Computed values

[r2SCAN] SbAlO3 (Cm, no. 8): Al-site bond length averaged over the 5 nearest neighbours = 1.875 Å